Task: estimate the r2SCAN-D4/SMD//B3LYP-D4 result for silicon–oxygen bond rupture by F⁻ together with NH4⁺ in water for the Si(OSiH3)(CH3)2–OSiH3 cluster representing a low-k organosilicate (3 further explicit waters, etchant at 1 mol/L, its parts already together, associative path) (remark: this method missed its lab check).
Answer: overall free-energy barrier ΔG‡ (25 °C, largest climb from the reactants or any earlier minimum) 75.9 kJ/mol and decadic logarithm of the Eyring–Polanyi rate per bond in s⁻¹ at 25 °C with the pre-formed etchant complex at 1 mol dm⁻³ -0.5

Q: What does PBE0-D3(BJ)/SMD//B3LYP-D4 give for the wet-etch step in which aqueous HF2⁻ and NH4⁺ together break the Si-Ge bond of the SiGe model Si(GeH3)3-GeH3 (3 further explicit waters, etchant at 1 mol/L, its parts already together, direct path with no adduct) (remark: this method missed its lab check; ωB97M-V's barriers for Ge and SiGe are far above those from measured etch rates)?
A: The overall free-energy barrier ΔG‡ (25 °C, largest climb from the reactants or any earlier minimum) is 120.7 kJ/mol and the decadic logarithm of the Eyring–Polanyi rate per bond in s⁻¹ at 25 °C with the pre-formed etchant complex at 1 mol dm⁻³ is -8.3.

Task: estimate the ωB97M-V/SMD//B3LYP-D4 result for the aqueous cleavage of the Ge-O bond of GeH(GeH3)2-OH (a cluster model of germanium) by OH⁻ (3 further explicit waters, etchant at 1 mol/L, associative path) (remark: this method missed its lab check).
Answer: overall free-energy barrier ΔG‡ (25 °C, largest climb from the reactants or any earlier minimum) 36.5 kJ/mol, log10(k_Eyring/s⁻¹) per bond at 25 °C with 1 mol/L etchant 6.4 and log_10 of the per-bond second-order Eyring rate constant (M⁻¹ s⁻¹) at 25 °C in the dilute limit 6.4

Q: What does PBE0-D3(BJ)/SMD//B3LYP-D4 give for the aqueous cleavage of the Si-O bond of Si(OH)3-OB(OH)3⁻ (a cluster model of borosilicate glass) by H3PO4 with H3O⁺ (3 further explicit waters, etchant at 1 mol/L, its parts already together, an alternative to the lowest path found, associative path) (remark: this method missed its lab check)?
A: The overall free-energy barrier ΔG‡ (25 °C, largest climb from the reactants or any earlier minimum) is 61.7 kJ/mol.

Task: estimate the PBE0-D3(BJ)/SMD//B3LYP-D4 result for the cleavage of the Sc–O bond by H2O2 (O–O bond retained) in water for the ScCl2(H2O)-OSc(OH)2(H2O) cluster model of Sc2O3 (3 further explicit waters, etchant at 1 mol/L, a path on which the metal first binds the new group) (remark: this method missed its lab check; the metal has fewer neighbors than in many solids, so may react far more easily than its film; the metal may hold too few waters; ωB97M-V's barriers on metals are below measured ones; forms with a further bridge, which can be much lower, were left out).
Answer: overall free-energy barrier ΔG‡ (25 °C, largest climb from the reactants or any earlier minimum) 48.8 kJ/mol and log10(k_Eyring/s⁻¹) per bond at 25 °C with 1 mol/L etchant 4.2

Q: What does LC-ωPBE-D3(BJ)/SMD//B3LYP-D4 give for Ti–N bond cleavage in TiF3-NHTi(OH)3 (a cluster model of an oxidized titanium nitride surface) by HCl in aqueous solution (3 further explicit waters, etchant at 1 mol/L, its parts already together, a path on which the metal first binds the new group) (remark: this method missed its lab check; the metal has fewer neighbors than in many solids, so may react far more easily than its film; the metal may hold too few waters; ωB97M-V's barriers on metals are below measured ones; forms with a further bridge, which can be much lower, were left out)?
A: The overall free-energy barrier ΔG‡ (25 °C, largest climb from the reactants or any earlier minimum) is 45.1 kJ/mol and the decadic logarithm of the Eyring–Polanyi rate per bond in s⁻¹ at 25 °C with the pre-formed etchant complex at 1 mol dm⁻³ is 4.9.

Q: What does ωB97M-V/C-PCM//B3LYP-D4 give for the aqueous cleavage of the Si-O bond of Si(OSiH3)F2-OSiH3 (a cluster model of SiO2) by water (1 further explicit water, in pure water, an alternative to the lowest path found, associative path) (remark: this method missed its lab check)?
A: The overall free-energy barrier ΔG‡ (25 °C, largest climb from the reactants or any earlier minimum) is 84.0 kJ/mol.

Task: estimate the PBE0-D3(BJ)/SMD//B3LYP-D4 result for B–O bond cleavage in B(OH)2-OSi(OH)3 (a borosilicate glass cluster model) by HF2⁻ in aqueous solution (6 further explicit waters, etchant at 1 mol/L, associative path) (remark: this method missed its lab check).
Answer: overall free-energy barrier ΔG‡ (25 °C, largest climb from the reactants or any earlier minimum) 35.0 kJ/mol and log10(k_Eyring/s⁻¹) per bond at 25 °C with 1 mol/L etchant 6.7